First-principles data

Formula & Case & Theory & Remark & ΔE of reaction with adsorbates at infinite separation [eV] \\
\hline
decomposition of CH$_3$CH$_2$OH* to CH$_3$CH$_2$O* + H* over Ru(0001) in the presence of coadsorbed cyclopentadienyl (Cp) at 1.9 nm⁻² & 1.59 nm² of surface per periodic cell & RPBE//rev-vdW-DF2 & not checked against measurements & -0.52 \\